Calculated properties

O interstitial in amorphous In-Ga-Zn-O (In:Ga:Zn = 4:1:1), at a site where it rests at charge 0 as a peroxide ion, with O bonded to Ga at 1.94 Å, Zn at 2.11 Å, In at 2.47 Å, and O bonded to In at 2.25 Å, In at 2.29 Å, Fermi level at the conduction band minimum, against ½O2
functional: DD-PBE0
remark: a learned potential made the glass; not checked against measurements, and a related check on crystals missed; one site in one model
E_form, charge state 0: 0.99 eV
E_form, charge state -2: -1.07 eV

a-In-Zn-O (cation ratio In:Zn = 1:1), In atom (neighbours O at 2.10, 2.12, 2.13 and 2.14 Å; nearest metal Zn at 3.22 Å; 2.0 Å from the defect) with the most spin in its sphere at an O vacancy (charge +1; the missing O was bonded to 2 In and 2 Zn; nearest metals Zn at 1.9 Å, In at 2.0 Å, In at 2.1 Å, Zn at 2.3 Å and Zn at 3.1 Å)
functional: HSE06 on r²SCAN geometries
remark: not checked against measurements; a learned potential made the glass; it may ionize in a larger cell; this method's Ga and In couplings were 30 to 70% too small in two measured radicals; the isotropic part lacks core polarization; this form is never the stable one in HSE06
¹¹⁵In hyperfine tensor average (Axx + Ayy + Azz)/3: 1242 MHz
principal value of A(¹¹⁵In) with the smallest magnitude: 1200 MHz
A_mid(¹¹⁵In) (hyperfine principal value of intermediate magnitude): 1201 MHz
largest-magnitude principal value of the ¹¹⁵In hyperfine tensor: 1325 MHz

Zr-site Nb in free-standing 1T-ZrSe2 single layer
functional: rev-vdW-DF2
remark: a lower bound, as the guest's own compounds aren't counted; not checked against measurements
neutral dopant formation energy in Zr-rich conditions with bcc Nb as the dopant reference: 2.10 eV
neutral dopant formation energy in Se-rich conditions with bcc Nb as the dopant reference: -1.80 eV

CF3CO adsorbed on Ir(111)
functional: rev-vdW-DF2
net charge of the adsorbed species by Bader analysis: -0.38 e
change in work function due to adsorption of one adsorbate per 1.03 nm²: 0.15 eV
ω_max of the adsorbate (harmonic): 1391 cm-1

Pca2_1 ZrO2 (100) slab in vacuum (6 cation layers), polar c axis, 2×1 supercell, clean surfaces
functional: r²SCAN+rVV10
remark: not checked against measurements
cation layer 1–2 spacing (surface layer = 1, avg. of both sides): 2.670 Å
cation layer 2–3 spacing (surface layer = 1, avg. of both sides): 2.660 Å
cation layer 3–4 spacing (surface layer = 1, avg. of both sides): 2.653 Å

the aqueous cleavage of the Si-N bond of Si(NH2)2F-NHSiH3 (a cluster model of silicon nitride) by HF2⁻, 4 further explicit waters, etchant at 1 mol/L, an alternative to the lowest path found, associative path
functional: LC-ωPBE-D3(BJ)/SMD//B3LYP-D4
remark: this method missed its lab check; ωB97M-V's Si-N barriers are far below those from measured etch rates
largest free energy barrier at 25 °C measured from the reactants or any preceding minimum: 52.2 kJ/mol

the gas-phase reaction CH3CHCHCCH → CH2CCHCCH + H2
functional: ωB97M-V//PBE0-D3(BJ)
remark: not checked against measurements
298 K enthalpy of reaction: 183.3 kJ/mol

gaseous BF
functional: PBE0-D3(BJ)
d(B-F), centre to ligand: 1.263 Å
intrinsic atomic orbital partial charge on the central boron: 0.26 e
q_Bader(B), central atom: 0.90 e

near-interfacial V_O defect with one N atom added, a-HfO2 on a-In2O3, depth in a-HfO2 = 0.0 Å, relative to interface 1
functional: HSE06
remark: one site in one model; this method missed its lab check
Fermi-contact term A_iso for N-14, atom of highest spin density, q = 0: 19.4 MHz

CdCl2-type NiI2
functional: rev-vdW-DF2
remark: open d shells are described poorly without a U
nearest I–Ni separation: 2.727 Å

Ta5B6 (space group Cmmm, #65), structure optimized with r2SCAN, axes chosen so that b > c > a
functional: r²SCAN with spin–orbit coupling + Boltzmann transport with a constant mean free path
remark: the same calculation in r2SCAN missed its lab check
Hall carrier density at 295 K from the absolute value of the average Hall coefficient: 2.10 ×10²² cm⁻³
μ_Hall/ℓ (T = 295 K, MFP ℓ in nm): 2.21 cm2/V·s

clean molybdenum (110) surface, reaction [O]* + Mo(CO)6 → [O]Mo(CO)5* + CO at a full inhibitor layer of CF3COOH (bound by CF3COOH → C2OF3* + O* + ½ H2; 3.9 per nm²), less one molecule per cell,, 1.54 nm² supercell, gas pressure 10 Pa
functional: transition-state theory on rev-vdW-DF2//r²SCAN+rVV10
remark: not checked against measurements; no saddle was found; the products lie above the transition state; with estimated vibrations
decadic logarithm of the reaction probability per incident molecule at 250 °C: -9.6